Simulation summary

cubic dicalcium stannide(110) slab, 10.6 Å thick film by PBEsol+D3(BJ) => ionization potential (IP) 2.88 eV
ordered In0.4Al0.6As(010) slab (Cm, monoclinic), 6.2 Å thick film by DFT (r2SCAN) => ionization potential (IP) 5.45 eV
InAl5As6(100) slab (C2, monoclinic), 18.3 Å thick film by r2SCAN+D4 => ionization potential (IP) 5.54 eV
WMoVSe6 (Cm, monoclinic), ultrathin sheet, number of layers: 1 by HSE06+D3(BJ) => ionization potential (IP) 5.77 eV
Ga2SiS(110) slab (I-42d, tetragonal), 9.8 Å thick film by DFT (r2SCAN) => ionization potential (IP) 5.36 eV
YHBrI (P6_3mc, hexagonal), ultrathin sheet, number of layers: 1 by DFT-LDA (remark: doubtful) => ionization potential (IP) 6.27 eV
GaSiO3(10-11) slab (P-31m, trigonal), 10.1 Å thick film by hybrid DFT (HSE06) => ionization potential (IP) 7.84 eV
Cu2HfS3(110) slab (C2/m, monoclinic), 7.2 Å thick film by DFT (PBEsol) => ionization potential (IP) 5.39 eV
ordered Hg0.4Zn0.6Te(11-20) slab (R3m, rhombohedral), 6.6 Å thick film by hybrid DFT (HSE06) => ionization potential (IP) 5.58 eV
InSnI3 (C2/m), (110) surface, 12.9 Å film by DFT (PBEsol) => ionization potential (IP) 5.32 eV
KNa2CrO4 (I-42m), (100) surface, 14.4 Å film by hybrid DFT (HSE06) => ionization potential (IP) 5.45 eV
Ga2AlB2As5 (R3m), (11-20) surface, 3.7 Å film by HSEsol => ionization potential (IP) 5.93 eV
ordered Hf0.5Ti0.5S0.5Se1.5 (Pm, monoclinic), ultrathin sheet, number of layers: 1 by r2SCAN+D3(BJ) => ionization potential (IP) 5.67 eV
HfSn4S9Se, sheet by DFT (PBEsol) => ionization potential (IP) 6.11 eV
Sr2AsCl(11-20) slab (R-3m, rhombohedral), 8.9 Å thick film by HISS => ionization potential (IP) 3.98 eV
bismuth selenide iodide (BiSeI) (P2_1/m, monoclinic), ultrathin sheet, thickness of 3 layers by LAK => ionization potential (IP) 6.25 eV; vs measured: BiSeI (Pnma): ionisation energy 6.3 eV (approximate, BiOI contamination on sample surface)
ordered Mg0.25Zn0.75O, film with its surfaces parallel to the (100) planes, approximately 11 Å thick, with Cd on the outermost Zn sites by DFT (r2SCAN) => ionization potential (IP) 3.47 eV
Pb3SnSe3Te (P4mm), (110) surface, 12.6 Å film by DFT (r2SCAN) => ionization potential (IP) 4.07 eV
V2AuS4 (Imm2), (110) surface, 12.3 Å film by HSE12s => ionization potential (IP) 5.35 eV
Ga6Te3SeS2 (Cm), sheet, 1 layer by r2SCAN+D3(BJ) (remark: doubtful) => ionization potential (IP) 5.47 eV
ordered Mg0.5Cd0.5O(010) slab (Pmmn, orthorhombic), 4.5 Å thick film by DFT (r2SCAN) => ionization potential (IP) 5.15 eV
Ba2MgAsSb, film with its surfaces parallel to the (100) planes, approximately 10 Å thick, indexed in the unit cell of the ordered structure by DFT (r2SCAN) => ionization potential (IP) 3.54 eV
ordered Cd0.4Zn0.6S0.4Te0.6(11-20) slab (R3m, rhombohedral), 6.3 Å thick film by hybrid DFT (HSE06) => ionization potential (IP) 5.97 eV
SrCa2O3(10-10) slab (P-3m1, trigonal), 9.0 Å thick film by DFT-LDA => ionization potential (IP) 2.66 eV
Mg2TaN3, film with its surfaces parallel to the (100) planes, film thickness ca. 10 Å, Miller–Bravais indices {11-20} in the hexagonal parent, Cd substitution at the outermost Mg positions by vdW-DF => ionization potential (IP) 5.08 eV
HgZn2Se3(010) slab (Cc, monoclinic), 18.5 Å thick film by DFT-LDA => ionization potential (IP) 5.64 eV
scandium orthotantalate (ScTaO4) (P2/m, monoclinic), ultrathin sheet, number of layers: 1 by rVV10 => ionization potential (IP) 8.10 eV
ordered Cs0.5K0.5CdP(11-20) slab (P-3m1, trigonal), 4.4 Å thick film by PBEsol+D3(BJ) => ionization potential (IP) 2.23 eV
cadmium difluoride (CdF2) (P4_2/mnm, tetragonal), (110) surface, 18.1 Å thick film by HSEsol+SOC => ionization potential (IP) 9.34 eV; vs measured: CdF2 (Fm-3m): ionisation energy 11.7 eV (photoemission threshold, UPS)
CsHg2GaTe4(001) slab (I222, orthorhombic), 14.1 Å thick film by PBEsol+D3 => ionization potential (IP) 5.24 eV
AgZnGaTe3(010) slab (Cm, monoclinic), 8.7 Å thick film by AM05 => ionization potential (IP) 4.98 eV
TlInSe, film with its surfaces parallel to the (100) planes, slab thickness of about 11 Å, indexed in the ordered cell, Tl atoms nearest the surface replaced with K by hybrid DFT (HSE06) => ionization potential (IP) 2.36 eV